DFT results

formula	case	theory	remark	¹⁷O QCC (C_Q) [MHz]
In-Zn-O in the amorphous phase (In:Zn at. ratio 1:1)	O atom (bonded to 2 In and 1 Zn; 3.76 Å from the defect) at an O vacancy holding two H (charge +2; as one H on metal and a hydroxyl; the missing O was bonded to 4 In; nearest metals In at 1.9 Å, In at 2.2 Å, In at 2.3 Å, In at 2.3 Å and Zn at 3.5 Å)	LAK on r2SCAN geometries	such values missed their lab check; a learned potential made the glass	-2.99